First-principles data

| Formula | System | Theory | Remark | Result |
|---|---|---|---|---|
| unsupported 6-cation-layer (001) slab cleaved from ferroelectric o-HfO2 (Pca21) | polar axis c, 1×2 cell, with 2 × (OH⁻ added on the positive face and H⁺ added on the negative face), doped with 1 Y for Hf and 1 interstitial H per 52 Å² cell, dopants in the middle layers | one-shot HSE06 on r2SCAN+rVV10 orbitals and geometries | not checked against measurements; sensitive to the arrangement of H; the k-mesh can miss a band edge | IP on the negative side of the polarization 8.11 eV; Eea (negatively polarised face) 2.41 eV |
| unsupported 6-cation-layer (100) slab cleaved from ferroelectric o-ZrO2 (Pca21) | polar axis c, 1×2 cell, bare, 2 Lu for Zr and 1 O vacancy per 51 Å² cell, dopants in the middle layers | one-shot HSE06 on r2SCAN+rVV10 orbitals and geometries | not checked against measurements; the doped film is only metastable; the k-mesh can miss a band edge; 4f levels left out | E_vac − E_VBM at the surface with the higher E_vac 8.35 eV; E_vac − E_VBM at the surface with the lower E_vac 8.06 eV; E_vac − E_CBM at the surface with the higher vacuum level 3.40 eV; electron affinity relative to the lower of the film's two vacuum levels 3.11 eV; theoretical bandgap energy (counting any surface states) 4.95 eV |